Calculations on BaMgMoO₅ (No. 2) with r2SCAN meta-GGA yield a mass density of 4.51 g cm⁻³, a signed distance to the hull of all other phases (positive above) of 62 meV/atom and a cohesive energy per atom of 5.70 eV/atom. Calculations on Zn₂N (No. 166) with r2SCAN meta-GGA yield a mass density of 5.96 g cm⁻³, a cohesive energy per atom of 2.51 eV/atom and a DOS(EF) of 0.272 per eV per atom. With r2SCAN meta-GGA, we obtain for K₂PtAs₂ (No. 63) a mass density of 5.00 g cm⁻³, a signed distance to the hull of all other phases (positive above) of 6 meV/atom and a cohesive energy per atom of 3.25 eV/atom. With r²SCAN+U, we obtain for FeInHf₂O₆ (No. 14) a mass density of 8.00 g cm⁻³ and a signed distance to the hull of all other phases (positive above) of 124 meV/atom. With r²SCAN+U, we obtain for Ni2WO6 (P42/mnm) a mass density of 7.28 g cm⁻³ and a signed distance to the hull of all other phases (positive above) of 122 meV/atom. With r2SCAN meta-GGA, we obtain for BaS₂ (No. 139) a mass density of 3.86 g cm⁻³, a signed distance to the hull of all other phases (positive above) of 60 meV/atom and a cohesive energy per atom of 4.25 eV/atom. As measured, BaS2 (YbS2 type, C2/c) has a density of 3.84 g/cm³ (single crystal, X-ray density, X-ray diffraction). With r2SCAN meta-GGA, we obtain for K₃SrF₅ (No. 14) a mass density of 3.07 g cm⁻³, a signed distance to the hull of all other phases (positive above) of 28 meV/atom and a cohesive energy per atom of 4.31 eV/atom. Calculations on Ba₄SiP₄ (No. 218) with LAK yield a mass density of 4.07 g cm⁻³ and a signed distance to the hull of all other phases (positive above) of -32 meV/atom. Calculations on Li₄HfF₈ (No. 62) with r2SCAN meta-GGA yield a mass density of 4.67 g cm⁻³, a signed distance to the hull of all other phases (positive above) of -5 meV/atom and a cohesive energy per atom of 5.07 eV/atom. Calculations on YIrB (I41md) with r2SCAN meta-GGA yield a mass density of 9.89 g cm⁻³, a signed distance to the hull of all other phases (positive above) of 89 meV/atom, a cohesive energy per atom of 6.55 eV/atom and a DOS(EF) of 0.58 per eV per atom. With r2SCAN meta-GGA, we obtain for Co₂Si₃ (No. 164) a mass density of 5.81 g cm⁻³, a signed distance to the hull of all other phases (positive above) of 60 meV/atom, a cohesive energy per atom of 5.06 eV/atom and a DOS(EF) of 0.32 per eV per atom. With r²SCAN+rVV10, we obtain for BiSc₃F₆ (No. 63) a mass density of 4.14 g cm⁻³, a cohesive energy per atom of 5.52 eV/atom and a DOS(EF) of 0.217 per eV per atom. With r2SCAN meta-GGA, we obtain for Mg₂Ta₂O₅ (No. 2) a mass density of 8.05 g cm⁻³, a signed distance to the hull of all other phases (positive above) of 109 meV/atom and a cohesive energy per atom of 6.45 eV/atom. With DFT (PBEsol), we obtain for NiAl₃Ge₃ (No. 164) a mass density of 4.58 g cm⁻³ and a DOS(EF) of 0.15 per eV per atom. With r²SCAN+U, we obtain for La₃Mg₄Sb₅O₂₁ (No. 5) a mass density of 5.81 g cm⁻³ and a signed distance to the hull of all other phases (positive above) of 46 meV/atom. Calculations on WO₂Cl₂ (No. 26) with r²SCAN+U+rVV10 yield a mass density of 4.62 g cm⁻³ and a signed distance to the hull of all other phases (positive above) of -16 meV/atom. Measurements on WO2Cl2 (Immm) find a density of 4.586 g/cm³.